Simulation summary

1. diamond cubic Si in Fd-3m, Pt on Si's site next to interstitial C, charge -1, spin 1/2, about Cs symmetry, nucleus: Si with 4 Si at 2.34 to 2.36 Å, 3.24 Å from the atom with the most spin, mean of 2 alike: r2SCAN on HSE06 geometries (remark: the isotropic part lacks core polarization) isotropic ²⁹Si hyperfine coupling a -40.4 MHz, axial ²⁹Si hyperfine coupling b (A∥ = a + 2b) -4.05 MHz